Calculated properties

Crystal; Space group; Functional; Remark; Energy at which direct absorption first reaches 1 per micrometre [eV]; Theoretical excess of the optical onset over the energy gap [eV]; Energy at which direct absorption first reaches 10 per micrometre [eV]; Direct absorption coefficient at 589 nm [per μm]; Maximum theoretical PV efficiency for a 0.5-micrometer-thick absorber (direct absorption only) [%]
Cs(HF)(H2PO4); Pbca; r2SCAN shifted to the HSE06 gap; -; 8.58; 1.10; 9.26; 0.00; 0.0
orthorhombic Sm3Si2O8Cl; Pnma; r2SCAN shifted to the HSE06 gap; 4f levels left out; 6.81; 0.73; 7.46; 0.00; 0.0
Rb2UO4; I4/mmm; r2SCAN shifted to the HSE06 gap; -; 4.64; 0.84; 4.68; 0.00; 0.0
orthorhombic Mg2(PO4)(OH); Pnma; r2SCAN shifted to the HSE06 gap; -; 7.52; 0.50; 8.53; 0.00; 0.0
orthorhombic CoCO3; Cmcm; r2SCAN+U shifted to the HSE06 gap; -; 4.75; 0.05; 5.49; 0.00; 0.0
monoclinic Rb2Tl2PbCl6; C2/m; r2SCAN shifted to the HSE06 gap with spin–orbit coupling; -; 3.76; 0.13; 3.88; 0.00; 0.3
trigonal RbPbLaCl6; P-31c; r2SCAN shifted to the HSE06 gap with spin–orbit coupling; -; 5.39; 0.08; 5.39; 0.00; 0.0
monoclinic In2GaF5; C2/c; r2SCAN+rVV10 shifted to the HSE06 gap; -; 3.24; 0.33; 3.59; 0.00; 2.2
monoclinic Lu2NBr3; C2/m; r2SCAN+rVV10 shifted to the HSE06 gap; -; 3.61; 0.72; 5.05; 0.00; 1.1
orthorhombic K2ZnGeO4; Pca21; r2SCAN shifted to the HSE06 gap; -; 4.94; 0.12; 5.53; 0.00; 0.0
trigonal K3Ca2HgF9; P-3m1; r2SCAN shifted to the HSE06 gap; -; 7.05; 1.43; 7.21; 0.00; 0.0
triclinic C14H14CdO8; P-1; r2SCAN+rVV10 shifted to the HSE06 gap; -; 3.92; 0.03; 4.05; 0.00; 0.1